Simulation summary

[r²SCAN] N at a Σ = 13 (510)[001] symmetric tilt GB in face-centred cubic Cu, most stable solute configuration, Γ = 1/0.98 atoms/nm²: shortest N-Cu distance from the solute = 1.92 Å, Bader charge of the N solute = -1.25 e, Voronoi volume of the N solute = 8.1 Å³